Crystal, Symmetry, Theory, Electronic DOS in a window of about ±0.4 eV centered on the Fermi energy [states/eV per atom]
HfTa3O8, C2/m, GGA-PBE, 0.434